Relaxed structures from a DFT study of F on O's site next to Mg on Hf's site in HfO2 (Pca21); on the O site with 3 Hf at a mean 2.10 Å

They can include metastable forms, forms that only their symmetry keeps from distorting, and reference structures, such as a clean host or a free molecule. Many lattices were held, and may come from another functional. Learned potentials proposed many of the starting structures, and made any amorphous part.

A supercell with the defect (1 F, 47 Hf, 1 Mg and 95 O atoms, net moment 1 μB), relaxed in HSE06:
144
Lattice="-5.2461 -10.0602 5.0588 -5.2461 5.0301 -10.1176 5.2461 -5.0301 -10.1176" pbc="T T T"
Hf -0.171 -1.135 -17.732
O -1.432 -4.853 -16.44
O -1.388 0.205 -16.441
O -0.71 -2.169 -15.9
Hf -2.481 -6.239 -15.181
Hf 0.154 -3.857 -15.17
Hf -2.436 -1.169 -15.178
O -3.89 -5.265 -13.895
O -1.241 -4.847 -13.908
O -3.834 -0.196 -13.915
O -1.212 0.183 -13.913
O -1.97 -7.223 -13.364
O -4.549 -2.874 -13.363
O 0.704 -2.862 -13.367
O -1.922 -2.175 -13.362
F -4.567 -7.868 -13.24
Hf 2.455 -3.892 -12.661
Hf -2.733 -8.948 -12.612
Hf -0.194 -6.202 -12.648
Hf -5.485 -6.095 -12.588
Hf -2.807 -3.862 -12.643
Hf -0.175 -1.18 -12.646
Hf -2.805 1.175 -12.635
O -4.026 -10.247 -11.364
O -1.404 -9.884 -11.371
O -4.048 -5.197 -11.36
O 1.18 -5.193 -11.394
O 3.788 -4.912 -11.449
O -1.431 -4.85 -11.381
O -4.034 -0.194 -11.385
O -1.408 0.182 -11.388
O -3.333 -7.889 -10.842
O -5.95 -7.184 -10.829
O -0.719 -7.205 -10.844
O -3.322 -2.855 -10.833
O 1.997 -2.853 -10.839
O -5.952 -2.17 -10.832
O -0.684 -2.172 -10.837
O -3.308 2.137 -10.807
Hf -2.46 -11.252 -10.095
Hf -5.069 -8.877 -10.1
Hf 0.192 -8.864 -10.114
Hf -2.459 -6.208 -10.108
Hf 2.821 -6.176 -10.115
Hf 0.173 -3.86 -10.11
Hf -5.072 -3.834 -10.076
Hf -2.45 -1.168 -10.113
Hf -5.068 1.175 -10.107
O -1.207 -9.866 -8.859
O 1.401 -5.219 -8.864
O -6.46 -4.851 -8.851
O -1.204 -4.84 -8.859
O 4.015 -4.842 -8.857
O -3.839 -0.196 -8.85
O -6.461 0.187 -8.85
O -1.218 0.188 -8.861
O -3.831 -10.243 -8.838
O -3.829 -5.212 -8.842
O -1.906 -12.231 -8.277
O -4.533 -7.884 -8.296
O 0.708 -7.889 -8.301
O -7.162 -7.205 -8.304
O -1.914 -7.201 -8.307
O 3.335 -7.205 -8.303
O -4.534 -2.856 -8.291
O 0.741 -2.843 -8.334
O -7.162 -2.18 -8.305
O -1.907 -2.179 -8.316
O -4.538 2.183 -8.309
Hf -0.151 -11.215 -7.646
Hf -2.794 -8.883 -7.569
Hf 2.46 -8.872 -7.578
Hf -5.428 -6.193 -7.576
Hf -0.165 -6.196 -7.588
Hf -2.789 -3.856 -7.576
Hf 2.486 -3.866 -7.615
Hf -5.435 -1.173 -7.573
Hf -0.179 -1.178 -7.587
Hf -2.807 1.18 -7.586
Hf -8.092 -3.852 -7.529
O -9.213 -5.31 -6.354
O 1.171 -10.258 -6.318
O -4.045 -10.243 -6.316
O -1.416 -9.93 -6.315
O -4.02 -5.225 -6.318
O 1.235 -5.221 -6.334
O -6.637 -4.818 -6.309
O -1.396 -4.844 -6.329
O -4.048 -0.181 -6.324
O -1.412 0.183 -6.34
O -0.71 -12.343 -5.793
O -3.323 -7.899 -5.764
O 1.916 -7.901 -5.762
O -5.961 -7.189 -5.778
O -0.712 -7.212 -5.791
O -3.334 -2.862 -5.778
O 1.928 -2.861 -5.781
O -8.635 -2.831 -5.788
O -5.963 -2.171 -5.76
O -0.706 -2.178 -5.793
O -3.328 2.158 -5.758
Mg 0.204 -14.086 -5.071
Hf -5.099 -8.873 -5.066
Hf 0.169 -8.878 -5.057
Hf -7.729 -6.181 -5.055
Hf -2.448 -6.194 -5.054
Hf -5.071 -3.859 -5.052
Hf 0.191 -3.851 -5.055
Hf -2.45 -1.175 -5.059
Hf -2.506 -11.2 -5.019
O -3.857 -10.236 -3.793
O -1.248 -9.837 -3.796
O -9.063 -5.179 -3.754
O -3.83 -5.215 -3.79
O -6.446 -4.85 -3.78
O -1.204 -4.846 -3.803
O -3.855 -0.207 -3.803
O -1.224 0.193 -3.822
O -4.55 -7.887 -3.254
O -1.917 -2.181 -3.273
O -1.888 -12.198 -3.232
O -7.165 -7.195 -3.225
O -1.919 -7.19 -3.247
O -4.559 -2.863 -3.237
O 0.712 -2.859 -3.248
Hf -2.822 -8.856 -2.526
Hf -5.415 -6.212 -2.516
Hf -0.173 -6.198 -2.526
Hf -2.794 -3.845 -2.521
Hf -0.169 -1.155 -2.508
O -4.032 -10.247 -1.275
O -1.418 -9.857 -1.265
O -4.036 -5.21 -1.256
O -1.411 -4.85 -1.269
O -3.337 -7.876 -0.741
O -5.956 -7.197 -0.703
O -3.329 -2.845 -0.721
O -0.701 -2.188 -0.719
Hf -2.464 -11.237 0.026
Hf -5.075 -8.895 -0.006
Hf -2.444 -6.208 0.011
O -3.852 -10.231 1.25
O -3.832 -5.211 1.268
O -4.538 -7.873 1.77
